Calculated properties

r²SCAN run on HgTe (#154) finished: lowest zone-center optical phonon frequency (negative if imaginary) = 20.61 cm⁻¹
PET-OMAD-S (machine-learned potential) run on ZrHf2Nb2N5 (R3m) finished: volume per atom = 11.1 Å³/atom
r²SCAN run on InAl2Bi3 (#156) finished: elastic stiffness constant C44 = 19.27 GPa, ν (Hill average) = 0.278, longitudinal wave speed cL in a polycrystal = 3.307 km s⁻¹, transverse sound velocity vt of the polycrystalline aggregate = 1.835 km s⁻¹, ΘD (elastic) = 186.9 K
PET-OMat-S (machine-learned potential) run on WMoAl10 (P312) finished: E_form = -0.19 eV per atom
PBE run on Fe5Co2 (#12) finished: average DOS within approximately ±0.2 eV of the Fermi level = 0.673 states/eV per atom, spin polarization P close to the Fermi level = -9.86 %, highest spin magnetic moment among all atomic sites = 2.571 μB
PBEsol run on Cd3SeTe2 (#44), +2.25% biaxial strain in (001), no Poisson relaxation finished: mean nearest-neighbour distance = 2.738 Å, shortest Se–neighbor distance in the first coordination shell = 2.678 Å, distance from selenium to the furthest atom in its first coordination sphere = 2.718 Å
PBE run on PtPb2 (#157) finished: average DOS within approximately ±0.4 eV of the Fermi level = 0.540 states/eV per atom
PBEsol run on YRu3Si2 (#191), -1.5% biaxial strain parallel to (11-20) finished: lattice strain perpendicular to the (11-20) planes = 1.435 %